Compound; Space group; Functional; Density of states within about 0.4 eV of the Fermi level [states/eV per atom]
Ti₂TaGe₂Si₄; P2; WC; 0.336
Ti₃Hf₂CN₄; R3m; DFT (PBE); 0.351